DFT results

Calculations on Ni$_{12}$CrSi$_3$ in P4/mmm, #123 with r2SCAN yield a volume per atom of 11 Å3/atom.
With r2SCAN, we obtain for Ga$_3$In$_4$CuBa$_2$ in P$\bar{4}$m2, #115 a volume per atom of 26 Å3/atom.